We ran DFT-PBE on CoCuAl2 (No. 123) (+0.75% uniaxial deformation along [100]) and found that its V/N is 12.5 Å^3/atom.
When ScTaSb2Cl2 (No. 10) (under an applied pressure of 6 GPa) is calculated with PBE+D3(BJ), the V/N is 20.6 Å^3/atom.
When CdZn5S6 (No. 160) (-1% uniaxial deformation along [0001]) is calculated with MACE-MPA-0 (machine-learned potential), the V/N is 21.0 Å^3/atom.
When LiGdGeO4 (Pnma) is calculated with PBE+U, the V/N is 13.5 Å^3/atom.